[GGA-PBEsol] MnFe2Pd3Ni6 (Pm): average DOS within approximately ±0.4 eV of the Fermi level = 0.780 states/eV per atom, spin polarisation near the Fermi level = -40.06 %, largest single-site spin moment (m_max) = 3.442 μB
[HSE] Al2B3N4P (Cm, monoclinic) (remark: doubtful): calculated largest Eg near the Fermi energy = 1.055 eV
[r²SCAN] Cd5S4Se (Imm2), (100) surface, 8.3 Å film (remark: doubtful: it includes the strain energy of another functional's geometry): surface energy = 0.43 J/m²
[LDA] WMoSi4 (Cmmm), (010) surface, 15.8 Å film: average DOS within approximately ±0.2 eV of the Fermi level = 0.336 states/eV per atom
[GGA-PBE] CuS (Cmcm, orthorhombic), P_S (5-fold site), 16.7% P substitution: average DOS within approximately ±0.4 eV of the Fermi level = 0.408 states/eV per atom
[MACE-MPA-0 (machine-learned potential)] Fe5Ni2 (C2/m, monoclinic): E_f = 0.05 eV per atom
[GGA-PBEsol] zinc-blende GaP (F-43m), neutral Ga vacancy, 32-atom cell (remark: doubtful: the moment doesn't fit the electron count, so bands are partly filled on this k-mesh): total spin magnetic moment of the cell = 1.739 μB, largest single-site spin moment (m_max) = 0.146 μB
[PBE+D3(BJ)] Pd2Te2SeS (P3m1, trigonal): average DOS within approximately ±0.4 eV of the Fermi level = 0.466 states/eV per atom
[GGA-PBE] PdNiGe (Amm2, orthorhombic), (010)-oriented surface, 11.1-Å-thick slab: mean nearest-neighbour (NN) spacing = 2.400 Å, extent of the slab's atomic coordinates along the surface normal = 9.771 Å, shortest nearest-neighbor distance = 2.322 Å
[GGA-PBE] ordered Sc0.75Al0.25N (C2/m, monoclinic), neutral V_Sc (site 1 of 2), 32-atom supercell, referenced to the pure elements (remark: doubtful: it includes the strain energy of another functional's geometry): defect formation enthalpy ΔHf = 8.80 eV
[GGA-PBEsol] cubic BaSnO3 (Pm-3m, cubic), Ni_Sn, 1 out of 7: lattice parameter along the a axis = 4.099 Å, doped-site bond distance d_avg, averaged over the 6 nearest neighbours = 1.959 Å, change in cell volume per atom = -2.579 %
[r²SCAN] B20 CoGe (P2_13, cubic), (001)-oriented surface, 9.3-Å-thick slab: net magnetization = 0.35 Bohr magnetons per atom
[GGA-PBEsol] rock-salt GdN, (001)-oriented surface, 4.9-Å-thick slab: net magnetization = 3.50 Bohr magnetons per atom
[LDA] Co2Al (P-3m1): net magnetization = 0.69 Bohr magnetons per atom
[GGA-PBEsol] PbSn (Pmma, orthorhombic), (100)-oriented surface, 9.5-Å-thick slab: average DOS within approximately ±0.2 eV of the Fermi level = 0.561 states/eV per atom
[RPBE] BaSeS3 (P2_1/m, monoclinic), (001)-oriented surface, 13.6-Å-thick slab: ionization potential (IP) = 4.83 eV